{"compound": "indium phosphide", "system": "interstitial aluminum diffusion, +1 charge state", "method": "HSE06 hybrid DFT", "migration barrier for 3D diffusion [eV]": 0.89}
{"compound": "strontium erbium copper sulfide (SrErCuS3)", "space_group": "Cmcm", "system": "(130)-oriented surface, Cu termination above SrS", "method": "r2SCAN meta-GGA", "perpendicular relaxation of the outermost copper atoms away from the slab's central plane [Å]": -0.45}
{"compound": "scandium(III) selenide", "space_group": "Fddd", "system": "neutral scandium vacancy defect, 16g (0.12, 0.12, 0.04), scandium-rich growth", "method": "r2SCAN meta-GGA", "formation enthalpy [eV]": 7.17}
{"compound": "Ga5P3Se3", "space_group": "Pmm2", "system": "O on P's site, site 1c at 0.5 0 0.75", "method": "HSE06 hybrid DFT", "transition level ε(+/0) measured from the VBM [eV]": 0.68, "donor ionization energy (+/0) [eV]": 0.91, "acceptor ionization energy (0/-) [eV]": 1.08, "transition level ε(0/-) measured down from the CBM [eV]": 0.52}